Calculated properties

[r2SCAN] orthorhombic HfMnSi (101) surface in Pnma: surface energy = 2.37 J/m²
[r2SCAN] GaCrO4 in Cmcm, (111) surface (remark: may be polar): surface energy = 0.86 J/m²
[r2SCAN] rhombohedral Li₈ThO₆ (21̄1̄6) surface in R3̄: surface energy = 0.81 J/m²
[r²SCAN+rVV10] tetragonal V₂Ga₅ (210) surface in P4/mbm: surface energy = 1.67 J/m²
[r2SCAN] hexagonal Sr₃La₂Pb₃ (101̄0) surface in P6₃/mcm: surface energy = 0.70 J/m²
[r²SCAN+rVV10] rhombohedral KCuIn₂S₄ (101̄4) surface in R3m (remark: perhaps lowered by a distortion): surface energy = 0.52 J/m²
[r²SCAN+U] tetragonal Ba₃Fe₂TiO₈ (102) surface in P4/mmm: surface energy = 0.91 J/m²
[r2SCAN] tetragonal YRu₂Si₂ (001) surface in I4/mmm: surface energy = 1.63 J/m²
[r²SCAN+rVV10] Rb2Sc6Te9 in P-62m, (0001) surface: surface energy = 0.32 J/m²
[r2SCAN] hexagonal MgNb₁₂PbSi₄C₆ (0001) surface in P6̄: surface energy = 1.55 J/m²
[r2SCAN] TaGa2Al in I-4m2, (101) surface: surface energy = 1.66 J/m²
[r2SCAN] hexagonal LuZr₂TaPbC₃ (0001) surface in P6̄m2: surface energy = 1.46 J/m²
[r2SCAN] orthorhombic Sr₂ZnO₃ (211) surface in Immm: surface energy = 1.00 J/m²
[r2SCAN] monoclinic Rb₁₃K₄CuC₁₈O₁₈N₁₈ (201̄) surface in C2: surface energy = 0.27 J/m²
[r2SCAN] trigonal Zr₆O₂N (0001) surface in P3̄1m: surface energy = 1.66 J/m²
[r2SCAN] orthorhombic WMoCo₂B₂ (001) surface in Pmn2₁, spin-unpolarized: surface energy = 3.75 J/m²
[r2SCAN] cubic Pr₂Ti₂O₇ (111) surface in Fd3̄m (remark: may be polar): surface energy = 1.23 J/m²
[r2SCAN] cubic Ag₃Pb₂Ge₃P₆ (110) surface in I4̄3m: surface energy = 0.79 J/m²
[r2SCAN] sphalerite ZnTe (211) surface: surface energy = 0.48 J/m²; vs observed: ZnTe (F-43m): surface energy 0.56 J/m² ((110) face, fracture energy, fracture experiments)
[r²SCAN+rVV10] rhombohedral Mg₅TeSe₃S (101̄4) surface in R3m: surface energy = 0.65 J/m²
[r2SCAN] Ni3GaGeSi4 in P3m1, (10-13) surface, no spin: surface energy = 1.24 J/m²
[r2SCAN] orthorhombic ZrTi₄N₆ (001) surface in Cmcm: surface energy = 1.85 J/m²
[r2SCAN] LaNiPdP2 in P4/nmm, (100) surface, no spin: surface energy = 1.15 J/m²
[r2SCAN] triclinic TlDy₁₅O₂₃(O₂) in P1, (31̄1) slab: surface energy = 1.04 J/m²
[r2SCAN] tetragonal NiRh₃Al₅O (001) surface in I4̄m2, spin-unpolarized: surface energy = 1.92 J/m²
[r2SCAN] orthorhombic PdRhSe₂S₂ (010) surface in Pca2₁: surface energy = 0.07 J/m²
[r²SCAN+rVV10] half-Heusler MgNiSb (331) surface, spin-unpolarized: surface energy = 1.32 J/m²
[r2SCAN] trigonal Ag₃Cd₂Al₃ (0001) surface in P3m1: surface energy = 0.29 J/m²
[r²SCAN+U+rVV10] monoclinic ZnV₂O₆ (100) surface in C2/c: surface energy = 0.68 J/m²
[r2SCAN] SnGe7 in P-43m, (311) surface: surface energy = 0.99 J/m²
[r2SCAN] rhombohedral MgNbO₃ (0001) surface in R3c: surface energy = 1.15 J/m²
[r²SCAN+rVV10] rhombohedral CsPa₃O₈ (0001) surface in R3̄m: surface energy = 0.59 J/m²